Simulation summary

Crystal  Space group  Case  Functional  Remark  Result
MgAl2O4 spinel  Fd-3m  Li on Al's site  DFT (r2SCAN)  -  Bader charge of the Li atom (defect charge -2) 0.89 e
silicon carbodiimide nitride  Aea2, no. 41  Li substituting for Si  DFT (r2SCAN)  this charge state isn't settled  Bader charge of the Li atom (defect charge +3) 0.91 e; Bader charge of the Li atom (defect charge -1) 0.88 e; Bader charge of the Li atom (defect charge -3) 0.88 e